When the etch step (*O)Si(OH)3 + H2O(g) → *OH + Si(OH)4(g) (H2O breaking the last Si-O back bond; once the site has reacted with 2 H2O) on hydroxylated α-quartz SiO₂(10-10) with 7.6 vicinal silanols nm⁻² (in-plane cell area of 1.31 nm²) is calculated with transition-state theory on r²SCAN+rVV10 (remark: this method missed its lab check on barriers; the products lie above the transition state), the log base 10 of the number of barrier crossings per second per open site from the gas at 250 °C and 1 Torr is -3.9, the log base 10 of the number of barrier crossings per second per open site from the gas at 600 °C and 1 Torr is -1.4, the log10 k (k in s⁻¹, reaction from the adsorbed state, 25 °C) is -9.7, the log10 k (k in s⁻¹, reaction from the adsorbed state, 250 °C) is 0.2 and the log10 k (k in s⁻¹, reaction from the adsorbed state, 600 °C) is 5.5.